{"formula": "C3≡Si• center with its central Si replaced by Sb near the polar-face 4H-SiC/SiO2 interface", "case": "0.8 Å inside 4H-SiC from interface 1, SiO2/4H-SiC on the (0001) Si face", "xc": "hybrid DFT (HSE06)", "remark": "one site in one model; this method missed its lab check", "isotropic Sb-121 hyperfine coupling of the atom with the most spin (charge state +1) [MHz]": 3452.5}